Calculated properties

At the r2SCAN level, a gold atom occupying a cadmium lattice site (Au_Cd) in thiogallate-type CdAl2Se4 (1 in 5) shows an energy of substitution of 2.34 eV.